DFT results

hexagonal NbVZn$_{4}$ (P6$_{3}$/mmc, No. 194) | DFT (PBE) | theoretical k-mesh bandgap (can be wider than the actual bandgap, values under 0.1 eV given as 0): 0.00 eV
CrFeV2O8 (C2/m) | r2SCAN meta-GGA | theoretical k-mesh bandgap (can be wider than the actual bandgap, values under 0.1 eV given as 0): 1.09 eV
Ta3MnRu4C2 (P4/mbm) | DFT (PBE) | theoretical k-mesh bandgap (can be wider than the actual bandgap, values under 0.1 eV given as 0): 0.00 eV
monoclinic Cs$_{2}$CuV$_{3}$F$_{12}$ (C2/m, No. 12) | r2SCAN meta-GGA | theoretical k-mesh bandgap (can be wider than the actual bandgap, values under 0.1 eV given as 0): 0.00 eV
cubic W$_{2}$Co$_{21}$B$_{6}$ (Fm-3m, No. 225) | DFT (PBE) | theoretical k-mesh bandgap (can be wider than the actual bandgap, values under 0.1 eV given as 0): 0.00 eV
Nd6RuFe6In16 (I4/mmm) | DFT (PBE) (remark: 4f levels left out) | theoretical k-mesh bandgap (can be wider than the actual bandgap, values under 0.1 eV given as 0): 0.00 eV
rhombohedral Cr$_{3}$Co$_{2}$ZnO$_{8}$ (R-3m, No. 166) | PBE+U | theoretical k-mesh bandgap (can be wider than the actual bandgap, values under 0.1 eV given as 0): 0.00 eV
Cr3Fe2PdO8 (C2/m) | r2SCAN meta-GGA | theoretical k-mesh bandgap (can be wider than the actual bandgap, values under 0.1 eV given as 0): 0.00 eV
orthorhombic Hg$_{2}$CoF$_{6}$ (Pnnm, No. 58) | PBE+U | theoretical k-mesh bandgap (can be wider than the actual bandgap, values under 0.1 eV given as 0): 0.24 eV
tetragonal Mn$_{3}$Ni$_{9}$Ge$_{4}$ (P4/mmm, No. 123) | DFT (PBE) | theoretical k-mesh bandgap (can be wider than the actual bandgap, values under 0.1 eV given as 0): 0.00 eV
Cr8Fe15C6 (Fm-3m) | DFT (PBE) | theoretical k-mesh bandgap (can be wider than the actual bandgap, values under 0.1 eV given as 0): 0.00 eV
triclinic KAgCoO$_{2}$ (P-1, No. 2) | PBE+U | theoretical k-mesh bandgap (can be wider than the actual bandgap, values under 0.1 eV given as 0): 0.00 eV